First-principles data

(010)-oriented MgCdZnTe3 surface (space group Imm2, orthorhombic), 6.7-Å-thick slab; r2SCAN+rVV10; ionization potential: 5.54 eV